amorphous SiO2 with 4.1 Si-CH3 groups/nm², surface O atom (bonded to 2 Si; 2.8 Å below the adsorbate-free surface's top heavy atom) beside reacted hexafluorobutadiene (split into C5H3F5 (with CH3 from the slab, with no bond to the surface) and F (on Si)), surface concentration Γ = 0.69 nm⁻² | PBEsol ΔSCF on r2SCAN+rVV10 geometries (remark: its lab check passed, but had no case like this; one small patch, and a learned potential made the glass; other products may be lower) | O 1s binding energy (referenced to the vacuum level of the adsorbate-free surface, calibrated to one measured line): 537.42 eV | O 1s CLS relative to the substrate component: 0.11 eV
hydroxylated α-Al2O3(0001) surface with 15.3 bridging OH groups per nm², surface O atom (bonded to Al, and to B of the adsorbate; 0.3 Å above the adsorbate-free surface's top heavy atom) beside the adsorbed product of the step O-H* + BCl3 → O-BCl2* + HCl, surface concentration Γ = 0.73 nm⁻² | HSE06 ΔSCF on r2SCAN+rVV10 geometries (remark: its lab check passed, but had no case like this; the product may have lower forms) | O 1s binding energy (referenced to the vacuum level of the adsorbate-free surface, calibrated to one measured line): 536.09 eV | O 1s CLS relative to the substrate component: 1.94 eV
hydroxylated m-HfO2(-111) slab with 2.3 singly coordinated and 2.3 bridge-bonded OH groups per nm² of surface, surface O atom (bonded to 3 Hf, and to Cl of the adsorbate; 1.1 Å below the adsorbate-free surface's top heavy atom) beside intact adsorbed ClF3, surface concentration Γ = 0.76 nm⁻² | HSE06 ΔSCF on r2SCAN+rVV10 geometries (remark: its lab check passed, but had no case like this; partly dissociated, with a bond stretched by over 18%; at best metastable, as a reacted form is lower) | O 1s binding energy (referenced to the vacuum level of the adsorbate-free surface, calibrated to one measured line): 536.20 eV | O 1s CLS relative to the substrate component: 1.01 eV
amorphous InGaZnO4 with 6.9 OH groups/nm², surface O atom (bonded to H and 2 Ga; 1.8 Å below the adsorbate-free surface's top heavy atom) beside reacted F2 (split into F (on Ga and Zn) and F (on Ga)), surface concentration Γ = 0.86 nm⁻² | r2SCAN ΔSCF on r2SCAN+rVV10 geometries (remark: its lab check passed, but had no case like this; one small patch, and a learned potential made the glass; the surface is metastable, as it has a lower form; other products may be lower) | O 1s binding energy (referenced to the vacuum level of the adsorbate-free surface, calibrated to one measured line): 536.21 eV | O 1s CLS relative to the substrate component: 1.66 eV | initial-state component of the O 1s binding energy shift with respect to the substrate line: 0.47 eV | O 1s final-state shift vs. the substrate line: 1.19 eV
bare Co(0001) surface, O atom (in ClMoO2; bonded to Mo, and to 3 Co of the surface) of reacted MoO2Cl2 (split into ClMoO2 (on Co) and Cl (on Co)), surface concentration Γ = 1.19 nm⁻² | PBEsol ΔSCF on r2SCAN+rVV10 geometries (remark: its lab check passed, but had no case like this; other products may be lower) | O 1s XPS peak position on a Fermi-referenced binding-energy scale calibrated with one measured line: 530.77 eV
bare Mo(110) surface, O atom (in C4O4W; bonded to C, and to 2 Mo of the surface) of the adsorbed product of the step W(CO)5* → W(CO)4* + CO* (earlier: W(CO)6 dissociates at its bond to CO), surface concentration Γ = 0.89 nm⁻² | RPBE ΔSCF on r2SCAN+rVV10 geometries (remark: its lab check passed, but had no case like this; the product may have lower forms) | O 1s XPS peak position on a Fermi-referenced binding-energy scale calibrated with one measured line: 531.27 eV
bare Ru(0001) surface, O atom (in C13H17HfO; bonded to C and Hf, and to Ru of the surface) of reacted Hf(MeCp)2Me(OMe) (split into C13H17HfO (on Ru) and CH3 (on Ru)), surface concentration Γ = 0.63 nm⁻² | RPBE ΔSCF on r2SCAN+rVV10 geometries (remark: its lab check passed, but had no case like this; other products may be lower) | O 1s XPS peak position on a Fermi-referenced binding-energy scale calibrated with one measured line: 531.65 eV